DFT results

[LDA] Rb2NaIrCl6 (Fm-3m): m_h* (harmonic average over directions) = 2.185 mₑ
[BLYP+U] AlVO4 (F-43m) (remark: doubtful): m_h* (harmonic average over directions) = 1.862 mₑ
[r2SCAN] BeSnPAs (I2₁2₁2₁): formation energy = -0.27 eV atom⁻¹
[PET-OMAD-S (machine-learned potential)] intermetallic Ti₂Rh (I4/mmm): formation energy = -0.63 eV atom⁻¹